Calculated properties

Crystal  Symmetry  Case  Method  Remark  Result
β-Si3N4(0001) with 6.0 OH/nm² and 6.0 NH/nm²  -  band of the antisymmetric C-H stretch of CH3 bonded to N (the higher in wavenumber of 2 such; 3 modes per cell) at the reacting site after the step O-H* + Hf(NMe2)4 → O-Hf(NMe2)3* + HNMe2, 1.5 nm² surface cell  rev-vdW-DF2  such values missed their lab check in r2SCAN+rVV10; the product may have lower forms  mean harmonic wavenumber weighted by IR intensity 3010 cm-1
parallel bilayer of CdI2-type ZnCl2 on HfS2 midway between AbC AbC and AbC BcA stacking  -  stacking listed bottom to top, anions in uppercase, layers strained to a common in-plane lattice constant  rev-vdW-DF2  not checked against measurements  ΔE relative to AbC AbC stacking 15.95 meV per unit cell; d_int (distance between the layers' facing atomic planes) 3.146 Å; change in electrostatic potential from the bottom vacuum to the top vacuum 72.1 mV
InGaZnO4 (amorphous)  -  Zn atom (bonded to 4 O; 3.35 Å from the defect) at interstitial H (charge +1; as a hydroxyl; nearest metals In at 2.5 Å, Zn at 2.5 Å, Zn at 2.5 Å, Ga at 2.8 Å and Zn at 3.1 Å)  r2SCAN  such values missed their lab check; a learned potential made the glass  nuclear quadrupole coupling constant C_Q of ⁶⁷Zn -29.5 MHz; ηQ 0.47
Si(100)-(2×1) with one OH and one H coadsorbed on each dimer in a non-alternating arrangement along the row  -  surface Si atom (bonded to O and 2 Si, and to O of the adsorbate; 1.5 Å below the adsorbate-free surface's top heavy atom) beside reacted COS (inserted into a surface Si-Si bond), 0.85 nm⁻² coverage  PBEsol ΔSCF on r2SCAN+rVV10 geometries  its lab check passed, but had no case like this; the surface is metastable, as it has a lower form; other products may be lower  EB(Si 2p3/2) (adsorbate-free surface E_vac = 0, calibrated to one experimental line) 105.36 eV; binding energy offset of the silicon 2p3/2 photoemission peak from the substrate's own peak 1.65 eV
alpha-Al2O3  -  C-Zn pair (C_Al–Zn_Al), charge +3, spin 3/2, about C3 symmetry, nucleus: Zn with 3 O at 1.88 Å, part of the defect, 5.19 Å from the atom with the most spin  r2SCAN on HSE06 geometries  a state with opposed spins is lower; the ground state is unsure  ⁶⁷Zn quadrupolar coupling constant CQ 46.6 MHz; local spin population from Voronoi analysis 0.000 electrons
single Fe adatom at a close-packed step on vicinal Ir(100)  -  -  transition-state theory on r2SCAN+rVV10  this method missed its lab check on barriers  single-path rate of adatom descent at the step via the hopping mechanism at 25 °C 4.2e-11 s⁻¹; single-path rate of adatom descent at the step via the hopping mechanism at 100 °C 1.8e-06 s⁻¹; single-path rate of adatom descent at the step via the hopping mechanism at 250 °C 0.33 s⁻¹; single-path rate of adatom descent at the step via the hopping mechanism at 400 °C 280 s⁻¹
HF2⁻-induced splitting of AlCl2(H2O)-NHAl(OH)2(H2O) (AlN model cluster) at its Al–N bond under aqueous conditions  -  3 additional explicit H₂O, etchant at 1 mol L⁻¹, path starting with binding of the new group at the metal center  r2SCAN-D4/SMD//B3LYP-D4  this method missed its lab check; includes the metal's uptake of water; the metal may hold too few waters; forms with a further bridge, which can be much lower, were left out  Gibbs energy ΔG of the post-reactive complex relative to the reactants at infinite separation (25 °C) -113.7 kJ mol⁻¹
a-HfO2 terminated by OH at an areal density of 6.7 nm⁻²  -  band of the Hf-O stretch of OH bonded to two Hf (the higher in wavenumber of 2 such; 2 modes per cell) at the reacting site after the step O-HfCl3* + H2O → O-HfCl2(OH)* + HCl (earlier: HfCl4 binds at O-H and loses Cl as HCl), 1.2 nm² surface cell  PBEsol  one small patch, and a learned potential made the glass; the product may have lower forms  ⟨d⟩ of the stretching bonds 2.095 Å
HfZrO4  Pc  vacancy of Hf, net spin 1 μB at charge -1 and 0 μB at charge -2  HSE06  -  double acceptor level (-/2-) above Ev 1.90 eV; double acceptor level (-/2-) below Ec 3.72 eV
the product complex of the gas-phase ligand exchange TiHCl3 + AlH3 → TiH2Cl2 + AlH2Cl  -  singlet  r2SCAN-D4//ωB97X-D3(BJ)  not checked against measurements  enthalpy at 298 K with respect to the infinitely separated reactants -116.6 kJ mol⁻¹
interstitial H near the interface of Al2O3 on cation-terminated In0.5Ga0.5As(001)  -  0.1 Å into the amorphous Al2O3 from interface 1, the upper cation-terminated (001) face of In0.5Ga0.5As against Al2O3, bonded to 1 O at charge +1, bonded to 1 O at charge -1  HSE06  one site in one model; the H stays a proton, with its electrons on the stack's own atoms; this method missed its lab check  isotropic part of the 115In hyperfine tensor at the atom with the largest spin, charge state 0 6137.4 MHz
Al(hfac)I adsorbed on Al/Cu-terminated θ-CuAl2(101)  -  hfac: hexafluoroacetylacetonate  rev-vdW-DF2  -  q_ads (Bader) -1.19 e; ΔWF on adsorption, 1.88 nm² per adsorbate 0.40 eV; highest harmonic vibrational frequency of the adsorbate 3102 cm-1
AlN(10-10) with a single F on each outermost Al and a single H on each outermost N  -  recoil ejection of AlF from the surface, 14.74 eV of recoil energy imparted along the outward normal to the entire AlF moiety, attached via 3 Al–N bonds with its Al lying 1.56 Å beneath the topmost atom, 0.93 nm² simulation cell, 0 K, single run  r2SCAN molecular dynamics  -  ΔPE at 86.9 fs 11.61 eV; ΔPE at 116.44 fs 10.53 eV
La,V co-doped antipolar orthorhombic Pbca ZrO2 with 9.38% La and 9.38% V on the cation sites  -  σ = 0, single SQS configuration, Zr26La3V3O64  r2SCAN+rVV10  -  Bader charge of La (average) 2.15 e; Bader charge of Zr (average) 2.68 e; Bader charge of V (average) 2.33 e; Bader charge of O (average) -1.30 e
α-cristobalite SiO2(101) with 4.9 single silanols per nm²  -  reaction O-Sn(OMe)3* + NH3 → O-Sn(NH2)(OMe)2* + MeOH (co-reactant's ligand exchange; following O-H* + Sn(OMe)4 → O-Sn(OMe)3* + MeOH; the grafted Sn is bonded to one O and one OH of the surface), 1.63 nm² cell  HSE06-D3(BJ)//r2SCAN+rVV10 with a CCSD(T) cluster correction  not checked against measurements  E(pre-reaction complex) − E(surface) − E(gas-phase reactant) -1.08 eV; final-state energy with the by-product desorbed, referenced to the isolated reactants 0.42 eV; reaction energy ΔEr before product desorption, referenced to the separated reactants -0.45 eV; desorption energy E_des of the gaseous product 0.87 eV
In-Ga-Zn oxide (amorphous, 2:3:1 metal atomic ratio)  -  H atom (neighbours Ga at 1.69 Å (which has 4 O), Ga at 1.80 Å (5 O); nearest O at 2.36 and 2.46 Å) at an O vacancy with one H 4.2 Å away (charge -1; as H on metal; the missing O was bonded to 2 In and 2 Ga; the metals nearest to the vacant site are In at 1.6 Å, Zn at 1.8 Å, Ga at 1.9 Å, Ga at 3.1 Å and Ga at 3.6 Å)  HSE06 on r2SCAN geometries  such values missed their lab check, which had only other elements; a learned potential made the glass; it may ionize in a larger cell; metals trap two of the electrons, and in HSE06 such forms are almost never as stable as charge +1  electric quadrupole coupling constant C_Q of the ²H nucleus 0.087 MHz; ηQ 0.09